Within r²SCAN with HSE06 band edges, Al on Ge's site in TiGeO4 (P21/c) (in the growth that favours it most) is found to have a formation energy for EF in the middle of the band gap of 0.26 eV.

A H interstitial defect in barium zincate (P3121, No. 152) (defect formation energy minimized over growth conditions) was studied in r²SCAN with HSE06 band edges, where its formation energy for EF in the middle of the band gap equals 0.63 eV.

Within r²SCAN with HSE06 band edges, an O substitutional on N in orthorhombic zirconium(IV) nitride (4c position, (x, y, z) = (0.01, 0.25, 0.77), μi fixed by equilibrium with the crystal's decomposition products) (remark: further charges may be stable) is found to have a formation energy for EF in the middle of the band gap of -0.44 eV.

A Mn substitutional on Ca in beta-dicalcium silicate (P21/c, No. 14) (lattice site 4e (0.02, 0.0, 0.3), growth environment where the defect forms most readily) was studied in r²SCAN with HSE06 band edges (remark: further charges may be stable), where its formation energy for EF in the middle of the band gap equals 0.93 eV.

A W substitutional on Nb in potassium triniobate (Cmcm, No. 63) (8f position, fractional coordinates 0, 0.37, 0.06, synthesis conditions most favouring the defect) was studied in r²SCAN with HSE06 band edges (remark: further charges may be stable), where its formation energy for EF in the middle of the band gap equals -1.36 eV.

Within r²SCAN with HSE06 band edges, a Ta substitutional on Nb in B-niobium pentoxide (C2/c, No. 15) (defect formation energy minimized over growth conditions) (remark: further charges may be stable) is found to have a formation energy for EF in the middle of the band gap of 0.01 eV.

The Mg self-interstitial in α-magnesium silver antimonide (defect formation energy minimized over growth conditions) was studied in r²SCAN with HSE06 band edges (remark: further charges may be stable), where its formation energy for EF in the middle of the band gap equals 1.50 eV.

Within r²SCAN+rVV10 with HSE06 band edges, a Mn substitutional on Zn in AgZn2InTe4 (I-42m, No. 121) (defect formation energy minimized over growth conditions) is found to have a formation energy for EF in the middle of the band gap of 0.05 eV.

O on N's site in Hf3N4 (C2/m) (site 4i at 0.15 0 0.34, in the growth that favours it most) was studied in r²SCAN with HSE06 band edges (remark: further charges may be stable), where its formation energy for EF in the middle of the band gap equals -0.79 eV.

Within r²SCAN+rVV10 with HSE06 band edges, a vacant H site in alpha-Hf(HPO4)2·H2O (lattice site 4e (0.33, 0.77, 0.33), growth environment where the defect forms most readily) is found to have a formation energy for EF in the middle of the band gap of -0.22 eV.

A Sc substitutional on Al in α-alumina (defect formation energy minimized over growth conditions) was studied in r²SCAN with HSE06 band edges, where its formation energy for EF in the middle of the band gap equals 1.06 eV.

A Mg substitutional on In in BaIn2O4 (P21/m, No. 11) (lattice site 2e (0.84, 0.25, 0.89), growth environment where the defect forms most readily) was studied in r²SCAN with HSE06 band edges, where its formation energy for EF in the middle of the band gap equals 0.68 eV.